Computed values

| crystal | case | functional | remark | minimum segregation energy over all sites, relative to a substitutional site in bulk Mo (negative if bound) [eV] |
|---|---|---|---|---|
| Sc at the Σ9 (114)[1-10] symmetric tilt grain boundary in bcc Mo | one solute atom per 0.84 nm² | r2SCAN | this method missed its lab check | -1.38 |